Simulation summary

Task: estimate the HSE06 result for Cu2 Mo1 O4 in Fd-3m.
Answer: cell length a 8.726 Å, crystallographic density D_x 5.740 g/cm³ and avg. NN distance r_NN 1.911 Å